Simulation summary

[r2SCAN with HSE06 band edges] Ga on AlSb(110) (remark: this method failed a lab check: a barrier's change between two contacts on one III–V crystal; this method failed a lab check: a barrier's change between two nitrides or other such compounds on Si or Ge): electron barrier = 1.09 eV, hole barrier = 0.48 eV
[r²SCAN] film of VH₂ on ZnO(0001̄): interface energy = -1.13 J/m²